First-principles data

According to HSE06 on r2SCAN+rVV10 geometries, antipolar orthorhombic (Pbca) ZrO2 with La on 3.12% of the cation sites, Sc on 3.12% of the cation sites and compensating vacancies on 1.56% of the O sites (stress-free, one quasi-random Zr30LaScO63 cell) (remark: not checked against measurements) has an energy relative to the polar Pca21 phase of -7.1 meV per formula unit.

According to rev-vdW-DF2, the reaction Ti(N(CH3)2)(NH3)(Cp)* → Ti(N(CH3)2)(Cp)* + NH3* on N/Ti-terminated TiN(100) (remark: this method puts whole depositions too far uphill) has a reaction energy (each species adsorbed separately) of -0.41 eV.